Computed values

LDA gives GeBiTe2Se (C2) (remark: without LO-TO splitting) a highest phonon wavenumber at q = 0 (without LO–TO splitting) of 294 cm⁻¹.

MS-B86bl predicts that Al6Si5 (R-3c, no. 167) has a volume of 19.4 Å³ per atom.

LDA gives CMgN2 (P63/mmc, no. 194) (at 4.5 GPa) a volume of 10.0 Å³ per atom.

PBEsol predicts that VW3 (Immm, no. 71) has a density of states within about 0.2 eV of the Fermi energy of 0.419 states/eV per atom, an average electron speed at the Fermi level of 7.052 10⁵ m/s, a modulus of rigidity (Hill average) of 130.8 GPa, a Young's modulus E in the Hill approximation of 341.7 GPa, a free-carrier plasma energy averaged over all directions of 6.787 eV and a mean ρ0 × λ over crystal directions of 9.327 10⁻¹⁶ Ω m².

HSE06 gives Cu2S3Si (Cmc21, no. 36) (-1% biaxial strain in the (001) plane) a longest Si bond length in the first coordination shell of 2.244 angstrom and a lattice strain perpendicular to the (001) planes of 0.571 %.

LDA gives Mg2S4TeZn3 (R3m, no. 160) (-1.5% biaxial strain in the (0001) plane) a volume of 21.5 Å³ per atom.

MACE-MPA-0 (machine-learned potential) predicts that PtPd2Cd (Cmmm) has a volume of 16.5 Å³ per atom.

PBEsol predicts that LiZrIrGe (F-43m) has a formation energy per atom of -0.78 eV/atom.

r²SCAN gives Al2CuISe3 (Cm, no. 8) (at 8 GPa) a longest Al bond length in the first coordination shell of 2.482 angstrom and a volume change of -12.67 %.

HSE12s predicts that CuGaMgRh (F-43m, no. 216) has a density of states within about 0.2 eV of the Fermi energy of 0.347 states/eV per atom, an average electron speed at the Fermi level of 9.303 10⁵ m/s, a modulus of rigidity (Hill average) of 38.50 GPa, a Young's modulus E in the Hill approximation of 105.0 GPa, a C11 of 145.5 GPa and a C12 of 119.8 GPa.

LDA gives L12 Rh3Ta (-3.6% uniaxial strain along [110]) a lowest Γ-point phonon frequency excluding acoustic modes (imaginary reported as negative) of 129.3 cm⁻¹.

PBEsol+U predicts that BaNiO8Si2Sr2 (P-3m1, no. 164) (remark: doubtful) has a conduction-band effective mass of 4.29 m₀.